DFT results

Ba2SrS3 (P-3m1) | AM05 (remark: without LO-TO splitting) | maximum zone-center phonon frequency (no LO-TO splitting): 245 1/cm
PdGa3Sn (P2_1/m) | PBEsol (remark: without LO-TO splitting) | maximum zone-center phonon frequency (no LO-TO splitting): 221 1/cm
Ti5Co (P6_3/mmc) | MEAM (force field) (remark: doubtful: it relaxed to a cell whose proportions differ from the given one's by over 8%; without LO-TO splitting) | maximum zone-center phonon frequency (no LO-TO splitting): 400 1/cm
SrAg4 (I4/mmm) | PBEsol (remark: without LO-TO splitting) | maximum zone-center phonon frequency (no LO-TO splitting): 181 1/cm
RbAgHgTe2 (C2/m) | PET-OMAD-S (machine-learned potential) (remark: without LO-TO splitting) | maximum zone-center phonon frequency (no LO-TO splitting): 148 1/cm
Ni2GaS3 (Cc) | PBEsol (remark: without LO-TO splitting) | maximum zone-center phonon frequency (no LO-TO splitting): 368 1/cm
Nb4AlC2As (P-6m2) | PBEsol (remark: without LO-TO splitting) | maximum zone-center phonon frequency (no LO-TO splitting): 638 1/cm
Mo4C3 (R3m) | SevenNet-0 (machine-learned potential) (remark: without LO-TO splitting) | maximum zone-center phonon frequency (no LO-TO splitting): 628 1/cm
AuCoS2 (R-3m) | PET-OMat-S (machine-learned potential) (remark: without LO-TO splitting) | maximum zone-center phonon frequency (no LO-TO splitting): 411 1/cm
MgZn3Se3Te (R3m) | PBEsol (remark: without LO-TO splitting) | maximum zone-center phonon frequency (no LO-TO splitting): 287 1/cm
MoCrC (P3m1) | PBEsol (remark: without LO-TO splitting) | maximum zone-center phonon frequency (no LO-TO splitting): 670 1/cm
LaSbO4 (C2/c) | PBEsol (remark: without LO-TO splitting) | maximum zone-center phonon frequency (no LO-TO splitting): 691 1/cm
RhCo2Pt (I-4m2) | PBEsol (remark: without LO-TO splitting) | maximum zone-center phonon frequency (no LO-TO splitting): 225 1/cm
MgLaRhSi2 (I-4m2) | PET-OMat-S (machine-learned potential) (remark: without LO-TO splitting) | maximum zone-center phonon frequency (no LO-TO splitting): 362 1/cm
Cr5Ir (P4/mmm) | PBEsol (remark: without LO-TO splitting) | maximum zone-center phonon frequency (no LO-TO splitting): 358 1/cm
Co4NiCu2 (R-3m) | PET-OMat-S (machine-learned potential) (remark: without LO-TO splitting) | maximum zone-center phonon frequency (no LO-TO splitting): 278 1/cm
Sc2Rh3Ga (P-3m1) | PET-OMat-S (machine-learned potential) (remark: without LO-TO splitting) | maximum zone-center phonon frequency (no LO-TO splitting): 268 1/cm
CdZn3S3Te (Cm) | PBEsol (remark: without LO-TO splitting) | maximum zone-center phonon frequency (no LO-TO splitting): 302 1/cm
Sc6NiGa5 (Cmmm) | PET-OMat-S (machine-learned potential) (remark: without LO-TO splitting) | maximum zone-center phonon frequency (no LO-TO splitting): 264 1/cm
Ti5Co4Cu (P4/mmm) | PBEsol (remark: without LO-TO splitting) | maximum zone-center phonon frequency (no LO-TO splitting): 297 1/cm
CaMgPt2Al (I-4m2) | PBEsol (remark: without LO-TO splitting) | maximum zone-center phonon frequency (no LO-TO splitting): 339 1/cm
MgPt2Zn2Ga2 (R-3m) | PBEsol (remark: without LO-TO splitting) | maximum zone-center phonon frequency (no LO-TO splitting): 282 1/cm
HfPt8 (I4/mmm) | PBEsol (remark: without LO-TO splitting) | maximum zone-center phonon frequency (no LO-TO splitting): 173 1/cm
Sc4HfPd5 (P4/mmm) | PBEsol (remark: without LO-TO splitting) | maximum zone-center phonon frequency (no LO-TO splitting): 249 1/cm